DFT-r2SCAN predicts that NiAs-type MgTe (P63/mmc) (+1.5% shear strain between [1-100] and [11-20]) has a lowest Γ-point phonon frequency excluding acoustic modes (imaginary reported as negative) of 92.34 1/cm, a one-third of the trace of the high-frequency dielectric tensor of 7.589 and a directionally averaged long-wavelength refractive index of 2.755.

DFT-r2SCAN gives roquesite (CuInS$_2$) a lowest Γ-point phonon frequency excluding acoustic modes (imaginary reported as negative) of 71.98 1/cm.

DFT-PBEsol gives Ba$_2$LaBiO$_6$ (Fm$\bar{3}$m) a lowest Γ-point phonon frequency excluding acoustic modes (imaginary reported as negative) of -149.0 1/cm.

DFT-PBEsol gives PtRhSi (F$\bar{4}$3m) a lowest Γ-point phonon frequency excluding acoustic modes (imaginary reported as negative) of 212.6 1/cm, a total EPC strength λ of 0.160 and a mean free path l$_e$ of conduction electrons at 300 K of 29.48 nm.